DFT results

crystal	symmetry	functional	mean electron effective mass [electron masses]	expt.
SrTeO3	R3m	r²SCAN	0.48	-
CuTe2I	P21/c	r²SCAN+rVV10	1.14	-
gamma-AgI	-	r²SCAN+D4	0.22	AgI (phase not stated): electron mass = 0.53 m_e (weighted average over directions)
Mg3In2O6	C2/m	r²SCAN	0.31	-